[AMSET (on r²SCAN's bands)] ordered Cd0.2Zn0.8Se in I-4m2: μe in the photodiode = 458.0 cm2/V·s, hole mobility in the photodiode = 29.8 cm2/V·s
[r2SCAN] CeIrSi3 in I4mm: modulus of rigidity = 71 GPa, tensile modulus = 180 GPa
[HSE06] Cu2BeSnS4 in I-4: calculated Eg^dir = 1.77 eV
[r2SCAN] La3In2Ga3O12 in Ia-3d: bulk modulus = 149 GPa
[r²SCAN+rVV10] TlInS2-III, (0001) surface plane: ionization energy = 4.5 eV
[HSE06] ordered Cd0.25Zn0.75Te in P-43m: formation energy from the elements = -0.6 eV per atom
[r2SCAN] LiGe3SbTe5 in Cm, (010) surface: surface energy σ = 0.3 J/m²
[r2SCAN] ScCoGa3 in Pm-3m: rms Fermi velocity = 3.17 10⁵ m/s, plasma frequency along the a axis = 2.54 eV, plasma frequency for light polarized along b = 2.54 eV, Drude plasma frequency for E ∥ c = 2.54 eV
[r²SCAN+DMFT at 600 K with a fixed double counting] LiTi4O8 in Cm, double counting: fixed, kelvin: 600: magnetic-ion character at the poorer band edge in DMFT, set to 0 if gapless or if a wide band determines the gap = 0.00 %
[r²SCAN+rVV10] InBi in Fm-3m, (210) surface plane: surface energy σ = 0.6 J/m²
[r²SCAN's bands with HSE06's correction to the gap (with spin-orbit coupling)] ternary skutterudite Rh2Ge3Se3 in R-3, temperature: 600, carriers: holes, doping: 19: calculated band gap with SOC = 0.97 eV
[strained cells' stresses (r²SCAN+rVV10)] Ag2ZnSiTe4 in I-42m: longitudinal modulus CL as entered in AMSET = 71 GPa
[TASK] La2Sn2O7 in Fd-3m: calculated bandgap = 4.4 eV [experimental value: optical gap = 3.93 eV (cubic, hydrothermal powder, 13 nm crystallites, from absorption edge, UV-vis diffuse reflectance)]
[r2SCAN] Tb4Zn3Al in Im-3m: formation energy from the elements = -0.4 eV per atom
[r2SCAN] MgTi2N3 in P-3m1: α²F-weighted log-average phonon energy from r2SCAN = 29.5 meV, intrinsic London penetration depth calculated with r²SCAN = 66 nm, clean-limit coherence length (r2SCAN) = 30 nm, superconducting gap variation over the Fermi surface (r2SCAN) = 21 %, λep⟨(ħω)²⟩ with the r²SCAN functional = 1137 meV²
[r2SCAN] Ti3Fe in Immm: density = 5.48 g/cm³, signed distance to the hull of all other phases (positive above) = 37 meV atom⁻¹, E_coh per atom = 4.76 eV per atom, DOS at the Fermi level = 0.87 per eV per atom
[r²SCAN, at 300 K with vibrations] Y9Al5S21 in R3: r2SCAN volume at 300 K including vibrational effects = 21.28 A^3/atom
[r2SCAN] BaAl(BO3)F2 in P-62c, (10-12) surface plane: surface energy σ = 0.7 J/m²
[phonons at Γ and the response to a field (r²SCAN+rVV10)] Bi2ScSe4Cl in C2/m: relative permittivity εr (static, AMSET input) = 40.8, polar phonon effective energy ħω_eff = 20 meV
[r2SCAN] Sc3Zr2In3 in Immm: bulk modulus = 79 GPa
[r²SCAN0] Sr2Al6O11 in Pnnm: net spin moment = 0.0 μ_B/atom
[r2SCAN] BaCu2Ge in R-3m: bulk modulus = 59 GPa
[r2SCAN] Ag2ZnGeS4 in Pmn2_1 (remark: without LO-TO splitting): maximum zone-center phonon frequency (no LO-TO splitting) = 391 1/cm
[HSE06] wurtzite-derived Zn2PN3: calculated Eg^dir = 4.83 eV